r²SCAN+rVV10 predicts that La4Ac2B2N7 in C2/m has a maximum plasma energy ħω_p of 2.23 eV and a ratio of the largest to the intermediate principal plasma frequency of 2.7.
G0W0 from r²SCAN gives NaLuSn in F-43m a min. Eg^dir (G0W0, r2SCAN start) of 1.35 eV and a ΔEg (direct minus fundamental, G0W0 from r²SCAN) of 0.09 eV.
r²SCAN predicts that Nd2Ti3O9 in C2/m has a ρ_calc of 5.57 g/cm³.
r²SCAN predicts that CsNaCo4As4 in P4/mmm has an rms electron velocity at the Fermi level of 4.50 10⁵ m/s and a middle plasma frequency divided by the lowest of 2.9.